DFT results

La4Ir2Sn in Cmcm by r2SCAN -> plasma energy ħω_p 1.89 eV, Fermi velocity vF (rms) 2.25 ×10⁵ m/s, ρλ 36.2 ×10⁻¹⁶ Ω m², minimum unscreened plasma frequency 1.59 eV, maximum plasma frequency 2.21 eV, product of resistivity and electron mean free path along the most favourable axis 27.4 ×10⁻¹⁶ Ω m²
AlCu3Pt12 in P4/mmm by r2SCAN -> ρλ product along the least favorable axis 9.87 ×10⁻¹⁶ Ω m²
AmCs3O6Sb2 in P-3m1 by r2SCAN -> ⟨q_Bader⟩(Cs) 0.82 e, ⟨q_Bader⟩(Am) 2.15 e, ⟨q_Bader⟩(Sb) 1.69 e, ⟨q_Bader⟩(O) -1.33 e
CaO5Se2 in Pbcn by r2SCAN -> electron density-of-states effective mass 1.4 m₀, 300 K effective density of conduction-band states NC 4e+19 cm⁻³, gap to the next-higher conduction band 0.24 eV, hole mass 3.7 m₀, valence-band density-of-states effective mass 4.8 m₀, hole effective density of states (Nv) at 300 K 2.7e+20 cm⁻³
CoCr3Pd12 in P4/mmm by r2SCAN -> dNN(Co–Pd) 2.70 Å, first-neighbor distance r(Pd–Pd) 2.70 Å, dNN(Cr–Pd) 2.74 Å
AsCs3S4 in I-43m by r²SCAN + SOC -> ΔSO 0.031 eV, valence-band spin splitting 0.00 meV, spin splitting ΔCB 0.00 meV
Mg(ClO4)2·2H2O in C2/m by r²SCAN+rVV10 -> ⟨q_Bader⟩(Mg) 1.79 e, ⟨q_Bader⟩(H) 0.64 e, ⟨q_Bader⟩(Cl) 3.41 e, ⟨q_Bader⟩(O) -1.12 e
La2Se3Sr in Immm by r²SCAN+rVV10 -> cell volume per atom 28.6 A^3/atom
Al2Pd9Sc in P4/mmm by r2SCAN -> imaginary part of the interband dielectric function at 3 eV 12, imaginary part of the interband dielectric function at 5 eV 6.1
AgI4KLi2 in I-42m by r²SCAN+rVV10 -> effective mass of holes in the a–b plane 4.5 m₀, mh* along c 2.5 m₀
Hf3Si4Ti in Pm by r2SCAN -> ⟨q_Bader⟩(Hf) 1.36 e, ⟨q_Bader⟩(Ti) 1.26 e, ⟨q_Bader⟩(Si) -1.34 e
Cl8Fe2FrNa in C2/m by r²SCAN+U+rVV10 -> magnetic moment per atom 0.00 μB/atom
In4MgPt in Cmcm by r2SCAN -> ρλ product along the least favorable axis 26.6 ×10⁻¹⁶ Ω m²
CY3Zn in Pnma by r2SCAN -> average interband ε₂ between 800 and 2500 nm 19
Co2HfSc in Fm-3m by r²SCAN + SOC -> spin magnetisation 0.21 T
LaIr4Zn in P-6m2 by r2SCAN -> plasma energy ħω_p 3.42 eV, Fermi velocity vF (rms) 3.24 ×10⁵ m/s, ρλ 15.3 ×10⁻¹⁶ Ω m², minimum unscreened plasma frequency 2.72 eV, maximum plasma frequency 3.72 eV, product of resistivity and electron mean free path along the most favourable axis 13.3 ×10⁻¹⁶ Ω m²